Crystal  Symmetry  Case  Functional  Remark  Specific surface energy [J m⁻²]
AgSnBi  I4mm  (110) surface, 11.9 Å film  HISS  doubtful: it includes the strain energy of another functional's geometry  0.4
BaGeP2  I-42d  (110) surface, 10.2 Å film  GGA-PBEsol  -  0.5
IrB  Cmcm, No. 63  (100) slab, 8.1 Å thick  LDA  doubtful: it includes the strain energy of another functional's geometry  3.0
ZrCo$_{2}$Ge$_{2}$  I4/mmm, No. 139  (100) slab, 5.7 Å thick  HISS+SOC  doubtful: it includes the strain energy of another functional's geometry  2.4
Cu$_{2}$BaSb$_{2}$  P4/nmm, No. 129  (100) slab, 9.3 Å thick  HISS  doubtful: it includes the strain energy of another functional's geometry  0.7
hexagonal perovskite CoRbCl$_{3}$  -  (11$\bar{2}$0) slab, 13.8 Å thick  MACE-MPA-0 (machine-learned potential)  -  0.2
Ni$_{2}$MoTi$_{3}$  P4/mmm, No. 123  (110) slab, 4.4 Å thick  EAM (force field)  -  1.7
Ga$_{2}$Ni$_{2}$YMg  P$\bar{3}$m1, No. 164  (10$\bar{1}$0) slab, 14.4 Å thick  r²SCAN  -  1.9
YScAgCu  F-43m  (110) surface, 4.8 Å film  SevenNet-l3i5 (machine-learned potential)  -  0.7
Ir  P63/mmc  (0001) surface, 11.1 Å film  optPBE-vdW  doubtful: it includes the strain energy of another functional's geometry  2.4
SrKSb  P6$_{3}$/mmc, No. 194  (11$\bar{2}$0) slab, 11.5 Å thick  r²SCAN  -  0.5
SnAlS$_{2}$  I4/mcm, No. 140  (100) slab, 7.8 Å thick  GGA-PBEsol  -  0.1
Ta5Au  Cmmm  (100) surface, 3.4 Å film  r2SCAN+SOC  doubtful: it includes the strain energy of another functional's geometry  2.7
Sr3ZnIn  Cmcm  (001) surface, 11.3 Å film  GGA-PBEsol  -  0.5
InCu$_{2}$Pd$_{8}$  C2/m, No. 12  (100) slab, 13.2 Å thick  HSE  doubtful: it includes the strain energy of another functional's geometry  1.5
ZnO  I4/m  (100) surface, 8.2 Å film  LDA  doubtful: it includes the strain energy of another functional's geometry  0.8
AlAgZr$_{2}$  I4/mmm, No. 139  (100) slab, 4.3 Å thick  MACE-MPA-0 (machine-learned potential)  -  1.5
Lu2ZrO5  Cmcm  (001) surface, 10.7 Å film  HSE  -  1.4
Ti4MnCo5  P4/mmm  (110) surface, 6.2 Å film  r²SCAN  doubtful  2.4
Al$_{2}$In$_{3}$P$_{5}$  Cm, No. 8  (010) slab, 8.1 Å thick  vdW-DF3-opt1  doubtful: it includes the strain energy of another functional's geometry  0.9
MgW4Ir5  P4/mmm  (110) surface, 3.9 Å film  GGA-PBEsol  -  3.3
Cs2Li3At5  C2/m  (010) surface, 7.2 Å film  HSE  -  0.1
GaCoTi$_{2}$  P4/mmm, No. 123  (110) slab, 9.8 Å thick  AM05  doubtful: it includes the strain energy of another functional's geometry  1.9
Sb$_{2}$Se$_{3}$  P2$_{1}$/m, No. 11  (010) slab, 6.0 Å thick  LDA  doubtful: it includes the strain energy of another functional's geometry  0.5
SrO$_{2}$  Immm, No. 71  (100) slab, 6.3 Å thick  r2SCAN+D3(BJ)-ATM  -  1.0
Al$_{2}$AuZr  Cmcm, No. 63  (001) slab, 13.4 Å thick  HISS  doubtful: it includes the strain energy of another functional's geometry  1.8
PdBa$_{2}$O$_{3}$  Immm, No. 71  (001) slab, 6.6 Å thick  GGA-PBEsol  -  0.5
Nb$_{2}$Ta$_{2}$Hf  R$\bar{3}$m, No. 166  (10$\bar{1}$1) slab, 11.7 Å thick  PET-MAD-S 1.6 (machine-learned potential)  -  2.6
NiCs$_{2}$Br$_{5}$  I4mm, No. 107  (100) slab, 15.0 Å thick  HSE  doubtful: it includes the strain energy of another functional's geometry  0.1
Ca4In3  R-3  (11-20) surface, 14.5 Å film  GGA-PBEsol  -  0.7
Zn$_{3}$BeTe$_{4}$  I$\bar{4}$2m, No. 121  (100) slab, 6.0 Å thick  r²SCAN  -  0.9
Ti3GeC  Cmcm  (110) surface, 12.1 Å film  SevenNet-l3i5 (machine-learned potential)  -  2.0